{"compound": "non-crystalline In2O3", "system": "O atom (bonded to 3 In at 2.12 to 2.16 Å), melt-quench model no. 6, without defects", "method": "r²SCAN", "remark": "such values missed their lab check; a learned potential made the glass", "quadrupole coupling C_Q of ¹⁷O [MHz]": 4.11, "field-gradient asymmetry η": 0.22}